According to r2SCAN+rVV10, a free-standing HfO₂ slab (parent phase: polar orthorhombic Pca21, orientation: (111), cation layers: 6) (polar c axis, 1×2 supercell, 2 OH⁻ adsorbed on the positive surface and as many H⁺ on the negative surface per 90 Å² cell) (remark: not checked against measurements) has a mean bond length of O bound to 2 cations (at the polarization's negative face) of 2.00 Å, a mean Bader charge of O bound to 2 cations (at the polarization's negative face) of -1.28 e, a mean bond length of O bound to 3 cations (at the polarization's negative face) of 2.14 Å, a mean Bader charge of O bound to 3 cations (at the polarization's negative face) of -1.33 e, a mean bond length of O bound to 4 cations (at the polarization's negative face) of 2.17 Å and a mean Bader charge of O bound to 4 cations (at the polarization's negative face) of -1.33 e.

According to r2SCAN+rVV10, a free-standing Hf₀.₅Zr₀.₅O₂ slab (parent phase: polar orthorhombic Pca21, orientation: (100), cation layers: 6) (pristine surfaces, applied biaxial strain -1.5%, c-axis polarization, Hf and Zr occupying alternate cation planes) (remark: not checked against measurements) has a mean bond length of O bound to 2 cations (at the polarization's negative face) of 2.01 Å, a mean Bader charge of O bound to 2 cations (at the polarization's negative face) of -1.27 e, a mean bond length of O bound to 3 cations (at the polarization's negative face) of 2.06 Å, a mean Bader charge of O bound to 3 cations (at the polarization's negative face) of -1.30 e, a mean bond length of O bound to 4 cations (at the polarization's negative face) of 2.21 Å and a mean Bader charge of O bound to 4 cations (at the polarization's negative face) of -1.34 e.

At the r2SCAN+rVV10 level, a free-standing ZrO₂ slab (parent phase: polar orthorhombic Pca21, orientation: (010), cation layers: 5) (polar c axis, bare surfaces) (remark: not checked against measurements; it may have no barrier to the lower form; only metastable) shows a mean bond length of O bound to 2 cations (at the face with the higher vacuum level) of 2.05 Å, a mean Bader charge of O bound to 2 cations (at the face with the higher vacuum level) of -1.28 e, a mean bond length of O bound to 3 cations (at the face with the higher vacuum level) of 2.10 Å, a mean Bader charge of O bound to 3 cations (at the face with the higher vacuum level) of -1.33 e, a mean bond length of O bound to 4 cations (at the face with the higher vacuum level) of 2.23 Å and a mean Bader charge of O bound to 4 cations (at the face with the higher vacuum level) of -1.36 e.